Calculated properties

| Formula | Symmetry | System | Functional | Remark | Result |
|---|---|---|---|---|---|
| (2×1)-reconstructed Si(100) surface with one H per dimer atom, to which 2.5 HF per nm² are then added | - | recoil ejection of SiF3 from the surface, kick along the outward normal to the group SiF3 as a whole, which has 1 Si-Si bond to the surface and whose Si lies 0.93 Å below the highest atom, 1.18 nm² cell at 0 K, one trajectory after a recoil of 4.07 eV | r²SCAN molecular dynamics | - | force pulling the SiF3 back (at 17.8 fs) 1.75 eV/Å; force pulling the SiF3 back (at 37.3 fs) 1.91 eV/Å; force pulling the SiF3 back (at 59.8 fs) 1.85 eV/Å; force pulling the SiF3 back (at 91.3 fs) 1.47 eV/Å; force pulling the SiF3 back (at 140.8 fs) 0.33 eV/Å |
| MoNiP | P-62m | r2SCAN structure | PBEsol + Boltzmann transport with a constant mean free path | not checked against measurements | transverse orbital magnetoresistance Δρ/ρ (averaged over three axes, with field times mean free path at 100 T nm) 0.94 %; transverse orbital magnetoresistance Δρ/ρ (averaged over three axes, with field times mean free path at 1000 T nm) 25 %; longitudinal orbital magnetoresistance Δρ/ρ (averaged over three axes, with field times mean free path at 100 T nm) 0.28 %; longitudinal orbital magnetoresistance Δρ/ρ (averaged over three axes, with field times mean free path at 1000 T nm) 5.5 % |
| α-cristobalite SiO2(101) with 4.9 single silanols per nm² | - | C atom (in a molecule with no bond to the surface; bonded to 2 H and 2 C; one of 2 alike) of intact adsorbed trimethyl(pyrrolidino)silane, coverage 0.61 per nm² | PBEsol ΔSCF on r²SCAN+rVV10 geometries | not checked against measurements | core-level C 1s binding-energy shift (relative to C bonded to 2 H and 2 C in gaseous SiMe3(NC4H8)) -0.08 eV |
| gas-phase dissociative ionization e⁻ + IrCp(thf) → IrCp + THF⁺ + 2 e⁻ | - | thf: tetrahydrofuran | B2GP-PLYP-D3(BJ)//ωB97X-D3(BJ) | not checked against measurements; a ground state's spin is unsure | thermochemical threshold energy at 0 K 10.63 eV |
| atomic Cl adsorbed on Ni/Si-terminated NiSi(111) precovered with 10.4 O per nm² | - | 1.16 nm² cell | rev-vdW-DF2 | the surface itself rearranges; the layer rearranges into a lower form than its reference; an adsorbed state may be short-lived; the layer has a lower arrangement that the search missed; the search may have missed a lower arrangement of the layer; may include a further rebuilding of the surface | net Bader charge on the adsorbate -0.71 e; work function change on adsorption 0.31 eV; highest harmonic wavenumber of the adsorbate 339 cm-1 |
| gas-phase reaction between WO<sub>2</sub>Cl<sub>2</sub> and SiH<sub>2</sub>Cl<sub>2</sub> yielding the addition product WO(SiH<sub>2</sub>ClO)Cl<sub>3</sub> | - | - | r²SCAN-D4//ωB97X-D3(BJ) | not checked against measurements | reaction enthalpy at 298 K -63.5 kJ/mol |
| gas-phase reaction SiI(CH3)3 → SiI(CH3)2 + CH3 | - | - | rev-vdW-DF2//PBE0-D3(BJ) | not checked against measurements | reaction enthalpy at 298 K 360.8 kJ/mol |
| Cl atom loss from gaseous SnClBr<sub>2</sub> to form SnBr<sub>2</sub> | - | - | CCSD(T)//ωB97X-D3(BJ) | not checked against measurements | bond dissociation energy at 0 K 1.87 eV |
| bare tetragonal W2N(001), of the β-Mo2N type | - | reaction SiMe3(NMe2) → SiMe3* + NMe2* (SiMe3(NMe2) = (dimethylamino)trimethylsilane), 1.46 nm² cell, gas at 10 Pa | transition-state theory on r²SCAN+rVV10 | this method missed its lab check on sticking probabilities; a lower path may exist; a structure isn't fully relaxed; the slab has a lower form; with estimated vibrations | log10 of the prefactor of the reaction from the adsorbed state in s⁻¹ (250 °C) 12.2; log10 of the rate constant of the reaction from the adsorbed state in s⁻¹ (250 °C) 4.7 |
| a free-standing (001) film of 6 cation layers cut from polar orthorhombic (Pca21) ZrO2 | - | polar axis c, in-plane lattice relaxed, with areas as cut, with 1 × (OH⁻ added on the positive face and H⁺ added on the negative face) per 27 Å² cell | r²SCAN+rVV10 | not checked against measurements; rough, as the bare film leaves this phase | energy change from the bare film (per pair of charges put on the faces, taking up H2O, negative if favorable) 0.512 eV |
| low-density amorphous InGaZnO<sub>4</sub> (5.53 g/cm³) | - | O atom (bonded to 1 In, 1 Ga and 1 Zn; 3.62 Å from the defect) at interstitial H (charge -1; as a hydroxyl; nearest metals In at 2.5 Å, Ga at 2.6 Å, In at 2.8 Å, In at 2.8 Å and Zn at 2.9 Å) | DFT-r2SCAN | not checked against measurements; a learned potential made the glass; it may ionize in a larger cell; metals trap two of the electrons, and in HSE06 such forms are almost never as stable as charge +1; without the cell's charged background, about 0.2 eV higher per unit of positive charge; with the core hole its sign may differ | initial-state O 1s binding-energy shift (relative to its element's mean in the defect-free film) -0.06 eV; initial-state O 1s binding-energy shift (relative to the same atom without the defect) 0.06 eV |
| gas-phase protolysis Mo(CH2CHCH2)Cp(CO)2 + HCl → MoCpCl(CO)2 + CH3CHCH2 | - | - | PW6B95-D3(BJ)//ωB97X-D3(BJ) | the same calculation in ωB97M-V missed its lab check on activation energies | transition-state enthalpy at 298 K (relative to the separated reactants, singlet path, step 2 of 2) 86.7 kJ/mol |
| (0001) face of ruthenium with 25% of its hcp hollows filled by oxygen in a 2×2 superstructure | - | C atom (bonded to 3 H and N; one of 2 alike) of intact adsorbed SiMe3(NMe2), coverage 0.99 per nm² | r²SCAN ΔSCF on r²SCAN+rVV10 geometries | its lab check passed, but had no case like this | core-level C 1s binding energy (from the Fermi level, calibrated to one measured line) 285.22 eV |
| R-stacked bilayer MoSe<sub>2</sub> sliding from the AbA BcB to the AbA CaC configuration | - | under a vertical pressure of 0.5 GPa, sites lettered from the bottom, anions in capitals | r²SCAN+rVV10 | not checked against measurements | energy of a shear domain wall (Frenkel-Kontorova model) 0.948 eV/nm; energy of a tensile domain wall (Frenkel-Kontorova model) 1.529 eV/nm; width of a tensile domain wall (Frenkel-Kontorova model) 5.97 nm |
| Ca adatom on freestanding h-BN monolayer with a one-ring, six-atom pore, 6 rim atoms each bonded to one H | - | where it lands | r²SCAN+rVV10 | - | Bader charge of Ca 0.24 e; Hirshfeld moment of Ca 0.00 μB; net spin moment 0 μB; shortest Ca-N distance 2.76 Å |
| Mg at the Σ9 symmetric tilt GB in bcc Mo with boundary plane (114) and tilt axis [1-10] | - | substituting for Mo, 1.19 solute atoms per nm² | DFT-r2SCAN | - | shortest Mg-Mo distance 2.81 Å; Bader charge of the Mg solute 1.57 e; expansion normal to the boundary, relative to the clean one 0.04 Å |
| otherwise H-terminated Si(001)-(2×1) with nonrebonded SB steps | - | reaction CH3* + H* → CH4(g) (recombinative desorption) at two neighbouring atoms of a step's edge (Ge-CH3 and Ge-H), 4.73 nm² cell | transition-state theory on r²SCAN+rVV10 | this method missed its lab check on barriers; a spin crossing wasn't calculated; a state with two lone dangling bonds may have a lower, spin-polarized form | log10 of the rate constant of crossing the barrier in s⁻¹ (400 °C) -5.1; log10 of the rate constant of crossing the barrier in s⁻¹ (600 °C) -0.9; log10 of the rate constant of crossing the barrier in s⁻¹ (800 °C) 1.7; log10 of the rate constant of crossing the barrier in s⁻¹ (1000 °C) 3.5 |
| wurtzite AlN with 18.8% Mg on the cation sublattice compensated by V_N on 6.25% of N sites | - | stress-free, one quasi-random Al39Mg9N45 cell | DFT (LDA) | - | static permittivity perpendicular to c (at fixed strain) 8.43; static permittivity along c (at fixed strain) 10.56 |
| Ga-doped monoclinic ZrO<sub>2</sub> (P21/c) with Ga on 12.5% of cation sites and charge-compensating vacancies on 3.12% of O sites | - | clamped to the polar phase's (001) plane at +2% biaxial strain, in its own lowest orientation, one quasi-random Zr28Ga4O62 cell | DFT-r2SCAN | not checked against measurements | mean static permittivity (at fixed strain) 20.6; static permittivity normal to the film (at fixed strain, with its long axis in the film's plane and its twofold axis in the film's plane) 23.5; mean optical permittivity 4.72; lowest principal static permittivity (at fixed strain) 16.9; middle principal static permittivity (at fixed strain) 21.1; highest principal static permittivity (at fixed strain) 23.9 |
| substitutional silicon at the Hf site in the 180° polarization domain wall lying on (100) in Pca2_1 HfO<sub>2</sub> | - | with the tetragonal pattern kept and the polar layers in register, charge 0, defect at (0, 0, 0) of the non-polar parent's cell, one defect per 51 Å² of wall | r²SCAN+rVV10 | - | shortest bond of Si (at its best place at the wall) 1.67 Å; Bader charge of Si (at its best place at the wall) 3.30 e; shortest bond of Si (in its preferred domain) 1.70 Å; Bader charge of Si (in its preferred domain) 3.28 e |
| SiH<sub>4</sub> adsorption complex on clean Au(111) | - | coverage 0.86 per nm², intact | r²SCAN+rVV10 | the real surface's reconstruction is left out | net Bader charge on the adsorbate 0.03 e; work function change on adsorption -0.25 eV |
| gaseous Al(CH3)BrCl | - | - | PBE0-D3(BJ) | - | dipole moment 1.98 D; HOMO energy -8.52 eV; calculated HOMO-LUMO gap 7.49 eV; zero-point energy 100.8 kJ/mol; standard entropy at 298 K 353 J/(mol K) |
| gaseous BFCl2 | - | name: dichlorofluoroborane | ωB97M-V//ωB97X-D3(BJ) | - | vertical ionization energy 12.12 eV; adiabatic ionization energy 11.72 eV |
| gaseous Zr(iPr)Cl3 | - | name: trichloro(isopropyl)zirconium | ωB97X-D3(BJ) | - | Hirshfeld charge on the Zr atom 0.63 e; Hirshfeld charge on the isopropyl ligand -0.06 e; Hirshfeld charge on each Cl atom -0.19 e |